First-principles data

Compound & Space group & System & Functional & Energy of the first inflection in the oxygen K-edge XANES in the full core-hole (FCH) approximation [eV] & Full-core-hole first-peak position in O 1s XAS [eV] & Cross-section σ at the first oxygen K-edge NEXAFS peak with a full 1s hole [Mb] & Position of the most intense feature in the oxygen K-edge spectrum calculated with a full 1s hole [eV] \\
\hline
RbHfON & P4/nmm & element: O, hole: whole & r²SCAN, with a whole hole & 531.5 & 532.0 & 1.446 & 532.0 \\